crystal	space group	system	method	result
Pd2SiS6	#12	-	rev-vdW-DF2	onset of strong absorption (10 per μm) 1.117 eV; reflectance at 589 nm 54.27 %; refractive index at 589 nm 4.204; extinction coefficient at 589 nm 3.114; refractive index at 193 nm 2.239; extinction coefficient at 193 nm 1.405
MgAl2GeO6	#164	constrained to the MgAl2SnO6 lattice	rev-vdW-DF2	reflectance at 589 nm 8.608 %; refractive index at 589 nm 1.825; extinction coefficient at 589 nm 0.086; refractive index at 193 nm 2.123; extinction coefficient at 193 nm 0.315
LaGdO3	#13	-	TASK	net moment 1.40 μB per atom
Cu8Sn3	#12	-	DFT (PBEsol)	volume 14.2 Å³ per atom
HfZrC2	#156	-	DFT (PBEsol)	density of states within about 0.4 eV of the Fermi level 0.171 states/eV per atom; energy relative to the P63/mmc order 8.784 meV/atom
Tl2CaPbBr6	#225	-	r2SCAN meta-GGA	energy of formation -1.43 eV per atom
C2Cl16Si6	#2	P = 4.5 GPa	HSE06+D3(BJ)	volume 20.1 Å³ per atom
CoPt3	#221	-	PET-OMat-S (machine-learned potential)	longitudinal speed of sound in a polycrystal 4.200 km/s; transverse speed of sound in a polycrystal 2.099 km/s; elastic Debye temperature 286.6 K